Compound, Symmetry, System, Method, Remark, Result
TiHfCN, P4/mmm, +2% biaxial strain in the (001) plane, PBE, -, electronic density of states near the Fermi level (within about 0.2 eV) 0.292 states/eV per atom; average Fermi velocity 6.709 10⁵ m/s; E_strained − E_unstrained 16.47 meV atom⁻¹; direction-averaged in-plane stress σip (positive for tension) 11.26 GPa
PbSiCSn, P3m1, -, RPBE, -, volume 23.7 Å³/atom
LaAuAl, P63/mmc, -, PBEsol, -, electronic density of states near the Fermi level (within about 0.2 eV) 1.033 states/eV per atom
PbGeMoO6, P312, -, HSE03, -, theoretical Eg (direct) 1.530 eV
SrPd2As2, I4/mmm, -, LDA, -, electronic density of states near the Fermi level (within about 0.2 eV) 0.397 states/eV per atom
ZB InP, -, +2.4% [001] uniaxial strain, PBEsol, -, softest optical mode frequency at q = 0 (negative if unstable) 291.9 cm⁻¹
ordered Ge0.875Sn0.125, Amm2, -, PBEsol, -, enthalpy of formation 0.03 eV atom⁻¹
Sb2S3, -, "two-dimensional structure, with the lattice vectors of Sb2Se3", LDA, -, E_vac − E_CBM 4.91 eV
Co2Cu, I4/mcm, under 3 GPa, PET-OMat-S (machine-learned potential), -, volume 11.6 Å³/atom
Zn2Al2O5, P63/mmc, under 12 GPa, PBEsol+D3(BJ), -, volume 9.6 Å³/atom
Hf2ZrS6, C2/m, -1.5% biaxial strain in the (001) plane, PET-OMat-S+D3(BJ) (machine-learned potential), -, softest optical mode frequency at q = 0 (negative if unstable) 56.54 cm⁻¹
Si2CGe, P-4m2, "uniaxially strained by +2% along [110], zero transverse strain", r2SCAN, doubtful, electronic density of states near the Fermi level (within about 0.2 eV) 0.023 states/eV per atom; E_strained − E_unstrained 4.235 meV atom⁻¹
Cu2CdSnTe4, I-42m, -, r2SCAN, -, theoretical band-gap energy 0.15 eV
CdZn3S2Se2, R3m, (11-20)-plane biaxial strain: -1.2%, r2SCAN+D3(BJ), -, E_strained − E_unstrained 2.435 meV atom⁻¹; direction-averaged in-plane stress σip (positive for tension) -1.461 GPa
CoAl2, P-3m1, under 8 GPa, EAM (force field), without LO-TO splitting, ω_max(Γ) 413 cm⁻¹
NaNbO3, Amm2, -3% uniaxial strain along [010], PBE, -, "E_strained − E_unstrained 6.916 meV atom⁻¹; uniaxial stress (+ tensile, − compressive) -5.754 GPa"
NbGa2, P6/mmm, -, revPBE, -, electronic density of states near the Fermi level (within about 0.2 eV) 0.550 states/eV per atom; average Fermi velocity 4.231 10⁵ m/s
Ag5PS4Cl2, Amm2, -, RPBE, doubtful: it includes the strain energy of another functional's geometry, enthalpy of formation -0.24 eV atom⁻¹
Cd3Zn3Se2Te4, P3m1, +3% [1-100] uniaxial strain, PBE, -, "E_strained − E_unstrained 3.832 meV atom⁻¹; uniaxial stress (+ tensile, − compressive) 1.387 GPa"
SnZnS2, Cm, -, PBE+D3(BJ), -, unit cell dimension a 11.03 Å; lattice parameter b 3.852 Å; lattice parameter c 4.221 Å; density ρ 4.895 g cm⁻³; average nearest-neighbor distance ⟨dNN⟩ 2.408 Å; β angle of the conventional unit cell 110.1 deg
ZrSnS4, C2/m, -, PBE+D3(BJ), -, enthalpy of formation -1.05 eV atom⁻¹
Ga5AlN6, Cm, (001)-plane biaxial strain: -0.8%, PBEsol, -, volume 11.1 Å³/atom
TiGe2O6, C2, -1.5% [001] uniaxial strain, rigid-ion Morse (force field), -, "uniaxial stress (+ tensile, − compressive) -0.452 GPa"
Sc4YN5, R-3m, -, PET-OMAD-S (machine-learned potential), -, Hill shear modulus 155.7 GPa; E_Hill 368.8 GPa; elastic stiffness c11 401.5 GPa; elastic stiffness c12 93.97 GPa; elastic stiffness c13 88.20 GPa; elastic stiffness c33 408.1 GPa